When ZnFeSi2O6 (space group C2/c, #15) is calculated with r2SCAN+U, the V/N is 11.3 Å³/atom.